Calculated properties

Crystal	Symmetry	System	Theory	Remark	Surface formation energy [J/m^2]
MgTiZn	P4/nmm	(100) surface, 7.9 Å film	DFT-PBEsol	-	1.4
RhNiCu4	P4/mmm	(110) facet, 3.6-Å-thick slab	mBEEF	doubtful: it includes the strain energy of another functional's geometry	1.7